a-InGaZnO (In:Ga:Zn = 3:1:1), In atom (neighbours O at 2.07, 2.15, 2.21 and 2.34 Å; nearest metal In at 3.02 Å; 2.2 Å from the defect) with the most spin in its sphere at an O vacancy holding one H (charge 0; as H on metal; the missing O was bonded to 1 In and 3 Zn; nearest metals Zn at 2.0 Å, Zn at 2.0 Å, In at 2.2 Å, Zn at 2.8 Å and In at 3.0 Å) by HSE06 on r²SCAN geometries (remark: not checked against measurements; a learned potential made the glass; it may ionize in a larger cell; this method's Ga and In couplings were 30 to 70% too small in two measured radicals; the isotropic part lacks core polarization; this form is never the stable one in HSE06) -> ¹¹⁵In Fermi contact hyperfine coupling 2367 MHz, principal value of A(¹¹⁵In) with the smallest magnitude 2309 MHz, ¹¹⁵In hyperfine interaction along the principal axis of second-strongest coupling 2314 MHz, principal ¹¹⁵In hyperfine coupling constant of greatest magnitude 2477 MHz
single Co adatom on Mo(110) with Mn in a quarter of its top layer by DFT (PBEsol) (remark: not checked against measurements; a lower route may have been missed; the added element's arrangement is assumed) -> surface migration energy by the hopping mechanism, easiest direction 0.631 eV
baddeleyite-type hafnium oxide, Zr(Hf)-V(O) associate, charge -1, spin 1/2, on the O site with 4 Hf at a mean 2.20 Å, about C1 symmetry, nucleus: Hf with 6 O at 2.05 to 2.25 Å, 3.36 Å from the atom with the most spin by PBEsol on HSE06 geometries -> N↑ − N↓ in the atom's Voronoi cell 0.058 electrons
a single Cu adatom at an A step (with a square microfacet) of Zr(0001) by RPBE (remark: the same calculation in r2SCAN+rVV10 missed its lab check on barriers; the program warned about an electronic state; the slab's magnetism may be an artefact) -> terrace hopping barrier, upper terrace 0.097 eV, energy barrier for an adatom at the upper step edge to hop down to the lower terrace 0.526 eV, additional step-edge barrier for hopping down, taken as descent saddle energy minus terrace saddle energy 0.540 eV, step-descent barrier by exchange, from the upper step edge 0.427 eV, additional step-edge barrier for exchange descent, taken as descent saddle energy minus terrace saddle energy 0.441 eV
bare AlN (10-10) substrate, C atom (bonded to 3 H and Si; one of 6 alike) of intact adsorbed SiMe3(NHSiMe3), coverage 0.59 per nm² by r²SCAN ΔSCF on r²SCAN+rVV10 geometries (remark: not checked against measurements; at best metastable, as a reacted form is lower) -> core-level C 1s binding-energy shift (relative to C bonded to 3 H and Si in gaseous SiMe3(NHSiMe3)) 0.55 eV, initial-state part of the C 1s shift (relative to C bonded to 3 H and Si in gaseous SiMe3(NHSiMe3)) 1.45 eV, final-state (screening) part of the C 1s shift (relative to C bonded to 3 H and Si in gaseous SiMe3(NHSiMe3)) -0.90 eV
a-Si2N2O carrying 1.7 NH2, 3.4 OH and 3.4 NH groups per square nanometre, O atom (in O4Ru; bonded to Ru; accepting an H bond from O) of reacted RuO4 (turned into H2NO4Ru (with NH2 from the slab, on Si)), coverage 0.85 per nm² by r²SCAN+rVV10 (remark: one small patch, and a learned potential made the glass; the surface is metastable, as it has a lower form; other products may be lower) -> d_O-Ru 1.74 Å, acceptor···H separation in the H bond accepted from O–H 1.94 Å, vertical distance above the highest heavy atom of the adsorbate-free surface 1.4 Å
ZnO(0001) (wurtzite, hydroxylated, 5.6 bridging OH/nm²), surface O atom (bonded to H and 2 Zn; donating an H bond to O; 0.2 Å above the adsorbate-free surface's top heavy atom) beside the adsorbed product of the step O-ZnEt* + H2O2 → O-Zn(OEt)* + H2O (earlier: ZnEt2 binds at O-H and loses Et as C2H6), coverage 0.92 per nm² by r²SCAN on r²SCAN+rVV10 geometries (remark: the slab has an unscreened polarization field; the product may have lower forms) -> Bader charge on O in the ground state -1.29 e, net Bader charge of the core-ionized oxygen atom, core-hole charge included -0.87 e
clean (110) surface of copper, band of the antisymmetric N-C stretch of CH3 bonded to N (mixed with the rock of CH3 bonded to N; one mode per cell) at the reacting site after the step SiMe3(NMe2) → SiMe3* + NMe2*, 1.1 nm² cell by r²SCAN+rVV10 (remark: such values missed their lab check in r2SCAN+rVV10; the product may have lower forms) -> harmonic vibrational frequency 1143 1/cm
F* adlayer on Al/Cu-terminated θ-CuAl2(101), 1.41 nm² cell by rev-vdW-DF2 (remark: the surface itself rearranges) -> eΦ at an adsorbate coverage of 6.4 per nm² 5.29 eV, average net Bader charge on each adsorbate at 6.4 nm^-2 -0.92 e
NO adsorbed on Rh(111) precovered with 6.0 Cl per nm², 1.01 nm² cell by optB88-vdW//rev-vdW-DF2 (remark: the same calculation in rev-vdW-DF2 missed its lab check on clean surfaces) -> ΔE_ads (negative for stable adsorption) -2.23 eV, adsorption energy relative to that on the clean surface (positive = destabilized) 0.37 eV
CH3CH(CH3)OH on the (0001) surface of ruthenium precovered with 2.9 CH2CHCH2 species per nm², 1.02 nm² cell by rev-vdW-DF2 -> net Bader charge of the adsorbate -0.04 e, adsorption-induced work function change -0.28 eV, highest unscaled harmonic adsorbate frequency ω_max 3220 1/cm
cobalt [P6_3/mmc, No. 194], [-12-10] step on the (10-10) surface, unreconstructed, terrace ending in a close pair of planes, one layer high, from the vicinal (30-31) surface with terraces 11.9 Å wide, second lowest-energy edge termination in PBEsol, whose least coordinated atom is Co with 6 neighbours, for the Co atom with 6 neighbours within 2.92 Å by DFT (PBEsol) -> displacement Δz from the ideal bulk site along the outward normal of the vicinal surface -0.20 Å, mean bond-length relaxation (d − d_bulk)/d_bulk -3.2 %, mean energy of the filled d states (EF set to zero) -1.98 eV, local magnetic moment 1.84 Bohr magnetons
α-cristobalite SiO2(101) surface with 4.9 single silanol groups per nm², C atom (in a molecule with no bond to the surface; bonded to 2 H, C and Ru) of intact adsorbed RuCpEt(CO)2, coverage 0.61 per nm² by r²SCAN ΔSCF on r²SCAN+rVV10 geometries (remark: not checked against measurements) -> core-level C 1s binding-energy shift (relative to C bonded to 2 H, C and Ru in gaseous RuCpEt(CO)2) 0.24 eV, initial-state part of the C 1s shift (relative to C bonded to 2 H, C and Ru in gaseous RuCpEt(CO)2) 0.79 eV, final-state (screening) part of the C 1s shift (relative to C bonded to 2 H, C and Ru in gaseous RuCpEt(CO)2) -0.55 eV
amorphous indium-gallium oxide (1:5 In:Ga), O atom (bonded to 1 In and 2 Ga; 3.24 Å from the defect) at an O vacancy holding two H (charge +2; as one H on metal and a hydroxyl; the missing O was bonded to 1 In and 2 Ga; nearest metals Ga at 1.8 Å, Ga at 1.9 Å, In at 2.3 Å, Ga at 3.1 Å and Ga at 3.3 Å) by r2SCAN meta-GGA (remark: such values missed their lab check; a learned potential made the glass) -> ¹⁷O quadrupolar coupling constant C_Q 5.13 MHz, quadrupole asymmetry parameter η 0.84
second transition state in the aqueous cleavage of the Si-N bond of Si(OSiH3)2(NH2)-NHSiH3 (a cluster model of silicon oxynitride) by HF with H3PO4, 3 further explicit waters, etchant at 1 mol/L, its parts already together, associative path; at this point: 2 H transfers by B3LYP-D4/C-PCM -> interatomic distance r(Si-N) for the bond to the departing group 1.793 Å, imaginary-mode frequency νi (magnitude) 875 1/cm
acid ionization [Co(C2H5O7P2)(H2O)3](aq) ⇌ H⁺(aq) + [Co(C2H4O7P2)(H2O)3]⁻(aq), ligand, in any protonation state: 1-hydroxyethane-1,1-diphosphonate by PBE0-D3(BJ)/SMD//B3LYP-D4 with 12 explicit outer waters (remark: the same calculation in ωB97M-V/SMD missed its lab check; the method's mean absolute error on like measurements is 2.2 log units; a ligand is largely a radical, so the oxidation state is only formal) -> pKa value at 25 °C -0.5